r²SCAN predicts that BaFe2PAs (space group I4mm) (+0.75% uniaxial strain along [100]) has an electronic DOS in a window of about ±0.2 eV centered on the Fermi energy of 0.552 states/eV per atom, an energy relative to the unstrained structure of 0.494 meV per atom and an applied uniaxial stress (σ > 0 for tension) of 1.101 GPa.